First-principles data

Task: estimate the r²SCAN with a full core hole result for an O atom (neighbours In at 2.09 Å (which has 6 O), In at 2.10 Å (5 O), In at 2.30 Å (6 O)) in amorphous InGaZnO4 (cooled at 270 K/ps) (defect-free, quenched sample 8, rearranged to a lower form, 1 eV broadening, energy scale calibrated to ZnO's measured peak) (remark: such values missed their lab check; a learned potential made the glass).
Answer: O K-edge onset energy (σ = 0.25 Mb) 531.03 eV, normalized first moment of the O K-edge XAS spectrum over 528–548 eV 538.26 eV, X-ray absorption peak energy E<sub>p</sub> (O K edge, 1st of 3 peaks) 532.8 eV, photon energy of O K-edge absorption peak 2 of 3 537.7 eV and energy of the 3rd of 3 peaks in the O K-edge XAS spectrum 543.8 eV

Q: What does r²SCAN with a full core hole give for an O atom (neighbours Ga at 1.84 Å (which has 4 O), Zn at 1.98 Å (4 O), Ga at 2.01 Å (5 O), Zn at 2.16 Å (5 O)) in amorphous multicomponent oxide with In, Ga and Zn cations in a mole ratio of 1:3:2 (defect-free, quenched sample 6, 1 eV broadening, energy scale calibrated to ZnO's measured peak) (remark: such values missed their lab check; a learned potential made the glass)?
A: The O K-edge onset energy (σ = 0.25 Mb) is 532.90 eV, the normalized first moment of the O K-edge XAS spectrum over 528–548 eV is 538.78 eV, the X-ray absorption peak energy E<sub>p</sub> (O K edge, 1st of 3 peaks) is 535.5 eV, the photon energy of O K-edge absorption peak 2 of 3 is 541.8 eV and the energy of the 3rd of 3 peaks in the O K-edge XAS spectrum is 546.0 eV.

Task: estimate the r²SCAN with half a core hole result for an O atom (neighbours In at 2.06 Å (which has 6 O), In at 2.07 Å (6 O), In at 2.20 Å (6 O)) in non-crystalline In-Zn oxide of metal composition In:Zn = 5:1 (defect-free, quenched sample 3, 1 eV broadening, energy scale calibrated to ZnO's measured peak) (remark: such values missed their lab check; a learned potential made the glass).
Answer: O K-edge onset energy (σ = 0.25 Mb) 531.26 eV, normalized first moment of the O K-edge XAS spectrum over 528–548 eV 538.34 eV, X-ray absorption peak energy E<sub>p</sub> (O K edge, 1st of 2 peaks) 533.2 eV and photon energy of O K-edge absorption peak 2 of 2 536.6 eV

Task: estimate the LAK with a full core hole on r²SCAN geometries result for an O atom (neighbours Ga at 1.89 Å (which has 4 O), Zn at 1.91 Å (3 O), Ga at 2.03 Å (3 O); 2.69 Å from the defect) at an O vacancy (charge 0; the missing O was bonded to 2 Ga and 1 Zn; nearest metals Ga at 1.5 Å, Ga at 1.7 Å, Zn at 2.6 Å, Zn at 3.2 Å and Ga at 3.6 Å) in amorphous Ga-Zn oxide (Ga:Zn = 2:1) (1 eV broadening, energy scale calibrated to ZnO's measured peak) (remark: such values missed their lab check; a learned potential made the glass).
Answer: O K-edge onset energy (σ = 0.25 Mb) 531.92 eV, normalized first moment of the O K-edge XAS spectrum over 528–548 eV 538.34 eV, X-ray absorption peak energy E<sub>p</sub> (O K edge, 1st of 2 peaks) 533.1 eV and photon energy of O K-edge absorption peak 2 of 2 536.4 eV